The (111) surface of Eu3IrC4 in C2/m was studied in r²SCAN+rVV10, where its surface energy per unit area equals 0.89 J m⁻². The (105) surface of LuRu2Si2 in I4/mmm was studied in r2SCAN meta-GGA, where its surface energy per unit area equals 1.86 J m⁻². The (102) surface of KTl4In5Se10 in I4/mcm was studied in r²SCAN+rVV10, where its surface energy per unit area equals 0.45 J m⁻². Within r2SCAN meta-GGA, GaZn3Mg8Se12 (31-3) in Cm, No. 8 is found to have a surface energy per unit area of 0.46 J m⁻². PtCa2 (201) in Pnma, No. 62 was studied in r2SCAN meta-GGA, where its surface energy per unit area equals 0.71 J m⁻². CaCdBeSO4F4 (110) in I-4m2, No. 119 was studied in r2SCAN meta-GGA, where its surface energy per unit area equals 0.55 J m⁻². Within r2SCAN meta-GGA, Cu2TlSe2 (001) in I4/mmm, No. 139 is found to have a surface energy per unit area of 0.21 J m⁻². Within r2SCAN meta-GGA, Ir2Hf2La (105) in I4/mmm, No. 139 is found to have a surface energy per unit area of 1.63 J m⁻². NiMn3Ge3 (011) in Pnma, No. 62 was studied in r2SCAN meta-GGA, where its surface energy per unit area equals 1.22 J m⁻². Within r²SCAN+rVV10, La3GeTe2 (102) in Fddd, No. 70 is found to have a surface energy per unit area of 0.83 J m⁻². Within r2SCAN meta-GGA, a (110) slab of Cd2Nb2O7 (cadmium pyroniobate) in Ima2, No. 46 is found to have a surface energy per unit area of 1.13 J m⁻². Ga6CoK (102) in P4/mmm, No. 123 was studied in r²SCAN+rVV10, where its surface energy per unit area equals 0.84 J m⁻².